Task: estimate the DFT-r2SCAN result for MgZn2S3 in Cmc21.
Answer: calculated band gap 3.25 eV